First-principles data

formula	space group	system	theory	remark	mean electron effective mass [m_e]
ordered LaBiO2I0.5Br1.5	I4mm	-	r²SCAN+D3(BJ)	-	0.29
CaPS3	R-3	free-standing 2D crystal, 2 layers	rVV10	-	0.65
YSc2N3	Cmcm	-	PBEsol	-	0.34
Mo3S2Se4	Cm	-	rVV10	doubtful	0.68
ZrSHBr	R3m	-	vdW-DF3-opt1	-	0.86
Cu2SnCl6	R-3	sheet, 1 layer	rVV10	-	0.32
LaSO	Cmce	-	PBEsol	-	0.63
MgBePbGeP4	I-4	-	GLLB-SC	-	0.34
Cu2ZrSe3	P21/m	-	r²SCAN+D3(BJ)	-	0.56
GaSe2	P-1	sheet, 1 layer	HISS	-	0.30
Si8P7N	Cm	-	vdW-DF2	doubtful: the gap is so narrow that the bands may be inverted	0.51
Rb2PoCl6	I4/m	-	LDA (VWN)	-	0.77
K3NaH4S4	P1	-	PBEsol	-	0.48
ordered CuI0.25Cl0.75	P-43m	-	r²SCAN	-	0.26
Pb2SeO4F2	C2/c	-	r²SCAN+rVV10	-	0.99
Zr2Pt2AlBi	I-42d	-	r²SCAN	-	0.76
Cs2ThI6	P-3m1	-	HSE06	doubtful	1.29
KAgF6	R-3m	-	PBEsol	doubtful	2.71
ordered Ag2Si0.25Ge0.75S3	P1	-	PBEsol	-	0.18
SrMg2I6	C2/m	-	LDA	-	0.38
Y2C3N6	C2/m	-	r²SCAN	-	0.80
ordered HfS1.4Se0.6	Cm	-	HSE06+D3(BJ)	doubtful	0.57
NaAgGaAlO4	I-4	-	PBEsol	-	0.33
Na2LaYTe2S2	P2/m	-	PBEsol	doubtful	0.46